According to rev-vdW-DF2, monolayer H-WTe₂ on a monolayer of polar CuInP₂S₆ (√3×√3 on 1×1 cells, rotated by 30°, the polar layer strained to fit, the polar layer's dipole towards H-WTe2, which lies on its side with the Cu) (remark: not checked against measurements; sensitive to the choice of valence shells) has an interlayer binding energy of 21.35 meV/Å² and an interlayer spacing between the facing atomic planes of 3.290 Å.
According to rev-vdW-DF2, a 5-layer stack of H-MoTe2 in AbA CaC AbA BcB CaC stacking (sites lettered from the bottom, anions in capitals) (remark: not checked against measurements; sensitive to the choice of valence shells) has an interlayer binding energy (per interface) of 22.83 meV/Å².
At the LDA level, a bilayer of α-In₂Se₃-type In₂Te₃, upper layer fourfold side up and lower layer fourfold side down, sliding from AbBcA BaCcB to AbBcA CbAaC stacking (registry given bottom first, anions in caps) (remark: not checked against measurements; a layer's own planes slip at some shifts, so it may keep its form only by symmetry; the LDA lacks long-range dispersion) shows an interlayer binding energy of 14.41 meV/Å².
According to rev-vdW-DF2, a 5-layer stack of WSe2 in AbA BcB CbC BcB CbC stacking (sites lettered from the bottom, anions in capitals) (remark: not checked against measurements; sensitive to the choice of valence shells) has an interlayer binding energy (per interface) of 22.95 meV/Å².
At the r2SCAN+rVV10 level, a bilayer of SnSSe (S-Sn-Se from the bottom) on ZrS2 sliding from AbC AcB to AbC BaC stacking (sites lettered from the bottom, anions in capitals, strained to a common lattice) (remark: not checked against measurements) shows an interlayer binding energy (in AbC AcB stacking) of 16.07 meV/Å², a sliding barrier (out of AbC AcB stacking) of 19.21 meV per unit cell, a sliding barrier per area (out of AbC AcB stacking) of 1.615 meV/Å², a sliding barrier (out of AbC BaC stacking) of 9.64 meV per unit cell and a peak interlayer shear stress (out of AbC AcB stacking) of 354 MPa.
According to optB86b-vdW, a ZrS₂ monolayer on a polar CuGaP₂Se₆ monolayer (cells: √3×√3 on 1×1, rotation: 30°, strained to fit: polar layer, its dipole: away from ZrS₂, its contact side: without Cu) (remark: not checked against measurements; sensitive to the choice of valence shells) has an interlayer binding energy of 22.01 meV/Å² and an interlayer spacing between the facing atomic planes of 3.050 Å.
At the optB86b-vdW level, H-MoTe₂ (one layer) over a polar α-In₂Se₃-prototype Ga₂Te₃ monolayer (2×2 on √3×√3 cells, rotated by 30°, the polar layer strained to fit, the polar layer's dipole away from H-MoTe2, which lies on its sixfold side) (remark: not checked against measurements; rough, as the gap is nearly or fully closed; sensitive to the choice of valence shells) shows an interlayer binding energy of 19.49 meV/Å² and an interlayer spacing between the facing atomic planes of 3.650 Å.
According to rev-vdW-DF2, a 5-layer stack of MoS2 in AbA CaC AbA CaC AbA stacking (sites lettered from the bottom, anions in capitals) (remark: not checked against measurements; this method probably binds layers somewhat too strongly) has an interlayer binding energy (per interface) of 22.65 meV/Å².
At the optB86b-vdW level, monolayer PtS2 on a polar monolayer of α-In2Se3 (2×2 on √3×√3 cells, rotated by 30°, the polar layer strained to fit, the polar layer's dipole away from PtS2, which lies on its sixfold side) (remark: not checked against measurements; sensitive to the choice of valence shells) shows an interlayer binding energy of 17.30 meV/Å² and an interlayer spacing between the facing atomic planes of 3.220 Å.
At the rev-vdW-DF2 level, a 3-layer stack of WSi2N4 in AbBcBbA CaAbAaC AbBcBbA stacking (sites lettered from the bottom, anions in capitals) (remark: not checked against measurements; this method probably binds layers somewhat too strongly) shows an interlayer binding energy (per interface) of 23.54 meV/Å².
According to LDA, a bilayer of SnSSe (S-Sn-Se from the bottom) on SnSSe (Se-Sn-S from the bottom) sliding from AcB CbA to AcB AcB stacking (sites lettered from the bottom, anions in capitals) (remark: not checked against measurements; the LDA lacks long-range dispersion) has an interlayer binding energy (in AcB AcB stacking) of 12.36 meV/Å².
According to rev-vdW-DF2, WS₂ (4 ML, layer sequence AbA BcB CbC BaB) (registry given bottom first, anions in caps) (remark: not checked against measurements; this method probably binds layers somewhat too strongly) has an interlayer binding energy (per interface) of 22.61 meV/Å².
According to LDA, a bilayer of WSiGeN4 (N-Si-N-W-N-Ge-N from the bottom) sliding from AbBcBbA BcCaCcB to AbBcBbA CaAbAaC stacking (registry given bottom first, anions in caps) (remark: not checked against measurements; the LDA lacks long-range dispersion) has an interlayer binding energy (in AbBcBbA CaAbAaC stacking) of 10.65 meV/Å².
According to optB86b-vdW, a bilayer of WSiGeN4 (N-Ge-N-W-N-Si-N from the bottom) on WSi2N4 sliding from AbBcBbA BcCaCcB to AbBcBbA CaAbAaC stacking (sites lettered from the bottom, anions in capitals, strained to a common lattice) (remark: not checked against measurements; this method probably binds layers somewhat too strongly) has an interlayer binding energy (in AbBcBbA BcCaCcB stacking) of 27.02 meV/Å², a sliding barrier (out of AbBcBbA BcCaCcB stacking) of 14.91 meV per unit cell, a sliding barrier per area (out of AbBcBbA BcCaCcB stacking) of 2.003 meV/Å² and a sliding barrier (out of AbBcBbA CaAbAaC stacking) of 10.02 meV per unit cell.
According to LDA, a 4-layer GaSe stack in AbbA BccB CaaC AccA stacking order (registry given bottom first, anions in caps) (remark: not checked against measurements; the LDA lacks long-range dispersion) has an interlayer binding energy (per interface) of 8.85 meV/Å².
According to rev-vdW-DF2, a 5-layer stack of BN in Ab Bc Ca Ab Bc stacking (sites lettered from the bottom, anions in capitals) (remark: not checked against measurements; this method probably binds layers somewhat too strongly) has an interlayer binding energy (per interface) of 21.30 meV/Å².
At the rev-vdW-DF2 level, an antiparallel bilayer of CdI2-type ZnBr2 on SnS2 sliding from AbC AcB to AbC BaC stacking (bottom-up stacking notation, uppercase anions, strained into a commensurate 1×1 cell) (remark: not checked against measurements; sensitive to the choice of valence shells) shows an interlayer binding energy (in AbC AcB stacking) of 14.96 meV/Å², a sliding barrier (out of AbC AcB stacking) of 14.42 meV per unit cell, a sliding barrier per area (out of AbC AcB stacking) of 1.215 meV/Å², a sliding barrier (out of AbC BaC stacking) of 12.70 meV per unit cell and a peak interlayer shear stress (out of AbC AcB stacking) of 283 MPa.
At the optB86b-vdW level, a bilayer of MoSiGeN4 (N-Si-N-Mo-N-Ge-N from the bottom) on MoSiGeN4 (N-Ge-N-Mo-N-Si-N from the bottom) sliding from AbBcBbA BcCaCcB to AbBcBbA CaAbAaC stacking (registry given bottom first, anions in caps) (remark: not checked against measurements; this method probably binds layers somewhat too strongly) shows an interlayer binding energy of 26.88 meV/Å², a sliding barrier of 13.39 meV per unit cell and a sliding barrier per area of 1.773 meV/Å².
According to rev-vdW-DF2, a bilayer of BiTeI (Te-Bi-I from the bottom) sliding from AbC AbC to AbC BcA stacking (registry given bottom first, anions in caps) (remark: not checked against measurements; sensitive to the choice of valence shells) has an interlayer binding energy (in AbC AbC stacking) of 15.37 meV/Å², a sliding barrier (out of AbC AbC stacking) of 27.09 meV per unit cell, a sliding barrier per area (out of AbC AbC stacking) of 1.650 meV/Å², a sliding barrier (out of AbC BcA stacking) of 15.97 meV per unit cell and a peak interlayer shear stress (out of AbC AbC stacking) of 320 MPa.